Computed values

Within r2SCAN, a Ga atom (bonded to 4 O at 1.81 to 1.94 Å) in amorphous oxide with a metal composition of In:Ga:Zn = 1:4:1 (melt-quench model no. 4, without defects) (remark: such values missed their lab check; a learned potential made the glass) is found to have a ⁷¹Ga quadrupole coupling constant (C_Q) of 19.5 MHz and an EFG tensor asymmetry of 0.83. A Ga atom (bonded to 4 O at 1.85 to 1.89 Å) in Ga2O3 (amorphous) (melt-quench model no. 6, without defects) was studied in HSE06 on r²SCAN geometries (remark: such values missed their lab check; a learned potential made the glass), where its ⁷¹Ga quadrupole coupling constant (C_Q) equals 19.0 MHz. Within HSE06 on r²SCAN geometries, a Ga atom (bonded to 4 O; 3.07 Å from the defect) at an O vacancy with one H 2.2 Å away (charge -1; as H on metal; the missing O was bonded to 2 Ga and 1 Zn; the metals nearest to the vacant site are Ga at 1.4 Å, Ga at 1.6 Å, Zn at 2.4 Å, Ga at 2.7 Å and Zn at 3.1 Å) in a-GaZnO (Ga:Zn = 5:1) (remark: such values missed their lab check; a learned potential made the glass; metals trap two of the electrons; the sign means little, as η is near 1) is found to have a ⁷¹Ga quadrupole coupling constant (C_Q) of -19.1 MHz. A Ga atom (bonded to 5 O; 3.85 Å from the defect) at interstitial H (charge -1; as a hydroxyl; nearest metals Ga at 2.6 Å, In at 2.7 Å, Ga at 2.8 Å, Ga at 3.1 Å and Ga at 3.2 Å) in a-InGaO (In:Ga = 1:5) was studied in r2SCAN (remark: such values missed their lab check; a learned potential made the glass; metals trap two of the electrons, and in HSE06 such forms are almost never as stable as charge +1; includes a lasting rearrangement of the glass), where its ⁷¹Ga quadrupole coupling constant (C_Q) equals 14.0 MHz and its EFG tensor asymmetry equals 0.46. Within HSE06 on r²SCAN geometries, a Ga atom (bonded to 4 O; 3.50 Å from the defect) at an O vacancy holding one H (charge +1; as H on metal; the missing O was bonded to 2 In and 1 Ga; nearest metals Ga at 1.9 Å, In at 2.7 Å, Ga at 3.0 Å, Ga at 3.2 Å and In at 3.2 Å) in amorphous In-Ga oxide (In:Ga = 1:2) (remark: such values missed their lab check; a learned potential made the glass) is found to have a ⁷¹Ga quadrupole coupling constant (C_Q) of 16.1 MHz. Within HSE06 on r²SCAN geometries, a Ga atom (bonded to 3 O and 1 H; to 4 O without the defect; 1.43 Å from the defect) at an O vacancy with one H 2.1 Å away (charge -1; as H on metal; the missing O was bonded to 2 Ga and 1 Zn; the metals nearest to the vacant site are Ga at 1.4 Å, Ga at 1.4 Å, Zn at 1.9 Å, Ga at 3.8 Å and In at 3.8 Å) in amorphous InGaZnO4 of low density (5.24 g/cm³) (remark: such values missed their lab check; a learned potential made the glass; metals trap two of the electrons, and in HSE06 such forms are almost never as stable as charge +1) is found to have a ⁷¹Ga quadrupole coupling constant (C_Q) of -12.0 MHz. Within r2SCAN, a Ga atom (bonded to 4 O; 3.05 Å from the defect) at an O vacancy holding two H (charge 0; as two H on metals; the missing O was bonded to 2 Ga and 1 Zn; nearest metals Ga at 1.7 Å, Zn at 1.8 Å, Ga at 2.1 Å, Ga at 3.0 Å and Ga at 3.3 Å) in a-GaZnO (Ga:Zn = 2:1) (remark: such values missed their lab check; a learned potential made the glass) is found to have a ⁷¹Ga quadrupole coupling constant (C_Q) of -21.4 MHz and an EFG tensor asymmetry of 0.54. A Ga atom (bonded to 4 O; 3.54 Å from the defect) at an O vacancy with one H 3.7 Å away (charge -1; as H on metal; the missing O was bonded to 1 Ga and 3 Zn; the metals nearest to the vacant site are Ga at 1.3 Å, Ga at 1.7 Å, Zn at 2.3 Å, Zn at 3.3 Å and Zn at 3.4 Å) in amorphous oxide with a metal composition of In:Ga:Zn = 1:3:6 was studied in LAK on r²SCAN geometries (remark: such values missed their lab check; a learned potential made the glass; metals trap two of the electrons, and in HSE06 such forms are almost never as stable as charge +1; the sign means little, as η is near 1), where its ⁷¹Ga quadrupole coupling constant (C_Q) equals -13.6 MHz. Within r2SCAN, a Ga atom (bonded to 5 O; 2.29 Å from the defect) at an O vacancy (charge 0; the missing O was bonded to 2 In and 2 Ga; nearest metals In at 1.8 Å, Ga at 1.8 Å, In at 2.1 Å, Ga at 2.3 Å and Ga at 3.7 Å) in a-InGaO (In:Ga = 2:1) (remark: such values missed their lab check; a learned potential made the glass) is found to have a ⁷¹Ga quadrupole coupling constant (C_Q) of 16.7 MHz and an EFG tensor asymmetry of 0.85. A Ga atom (bonded to 5 O at 1.83 to 2.12 Å) in a-GaZnO (Ga:Zn = 1:1) (melt-quench model no. 3, without defects) was studied in r2SCAN (remark: such values missed their lab check; a learned potential made the glass), where its ⁷¹Ga quadrupole coupling constant (C_Q) equals 14.2 MHz and its EFG tensor asymmetry equals 0.42. A Ga atom (bonded to 5 O; 3.46 Å from the defect) at an O vacancy with one H 2.4 Å away (charge -1; as H on metal; the missing O was bonded to 1 In, 1 Ga and 2 Zn; the metals nearest to the vacant site are In at 1.7 Å, In at 1.9 Å, Ga at 2.5 Å, In at 2.5 Å and In at 3.4 Å) in amorphous oxide with a metal composition of In:Ga:Zn = 3:2:1 was studied in HSE06 on r²SCAN geometries (remark: such values missed their lab check; a learned potential made the glass; it may ionize in a larger cell; metals trap two of the electrons, and in HSE06 such forms are almost never as stable as charge +1), where its ⁷¹Ga quadrupole coupling constant (C_Q) equals 14.3 MHz.